Computed values

According to ωB97M-V//ωB97X-D3(BJ), the gas-phase ion-pair formation e⁻ + In(OMe) → In⁺ + OCH3⁻ + e⁻ (remark: not checked against measurements) has a thermochemical onset at 0 K of 7.65 eV.
According to PBEsol, wurtzite GaN with 50% Sc on the cation sublattice (stress-free, one quasi-random Ga24Sc24N48 cell, single domain) (remark: not checked against measurements) has an e33 of 2.75 C/m2, an e31 of -0.61 C/m2, an e15 of -0.19 C/m2 and a piezoelectric modulus e31,f of a laterally clamped film of -3.09 C/m2.
According to transition-state theory on HSE06-D3(BJ)//r2SCAN+rVV10, the reaction [C5H13O2Si]* + Mo(PhEt)2 → [C5H13O2Si]Mo(PhEt)* + PhEt (Mo(PhEt)2 = bis(ethylbenzene)molybdenum) at a full inhibitor layer of trimethoxy(propyl)silane (bound by Si(nPr)(OMe)3 + H* → SiC5H13O2* + CH4O; 2.8 per nm²) on amorphous SiO2 with 4.1×10¹⁴ OH/cm² (1.45 nm² cell, gas at 10 Pa) (remark: not checked against measurements; from a constrained structure, not a true saddle; one patch of a glass that a learned potential made; the slab has a lower form; with estimated vibrations) has a log10 of the net turnover frequency in s⁻¹ at 150 °C, neglecting competing reactions of -32.5, a log10 of the net turnover frequency in s⁻¹ at 250 °C, neglecting competing reactions of -26.6 and a log10 of the net turnover frequency in s⁻¹ at 350 °C, neglecting competing reactions of -22.6.
At the PBE0-D3(BJ)//ωB97X-D3(BJ) level, the gas-phase dissociation Mo(MeCp)(CO)(NO) → Mo(MeCp)(NO) + CO (remark: not checked against measurements; the double hybrid and the other functionals disagree; a ground state's spin is unsure) shows a BDE(0 K) of 2.19 eV.